First-principles data

According to r²SCAN on r²SCAN+rVV10 geometries, a surface Al atom (bonded to 5 O, and to Cl of the adsorbate; 2.0 Å below the adsorbate-free surface's top heavy atom) beside the adsorbed product of the step O-H* + HfCl4 → O-HfCl3* + HCl on amorphous Al2O3 surface at a coverage of 7.2 OH per nm² (0.90 nm⁻² coverage) (remark: one small patch, and a learned potential made the glass; the surface is metastable, as it has a lower form; the product may have lower forms) has a ground-state QTAIM charge of Al of 2.50 e and a Bader atomic charge q(Al) in the core-hole final state, hole charge counted of 2.89 e.